amorphous InGaZnO4, O atom (bonded to 1 Ga and 3 Zn; 3.43 Å from the defect) at interstitial H (charge -1; as H on metal; nearest metals Zn at 1.7 Å, In at 1.9 Å, Zn at 2.6 Å, Zn at 3.4 Å and Ga at 3.4 Å) / LAK on r²SCAN geometries (remark: such values missed their lab check; a learned potential made the glass; usually not the lowest form at this charge) / NQCC C_Q for ¹⁷O: -1.96 MHz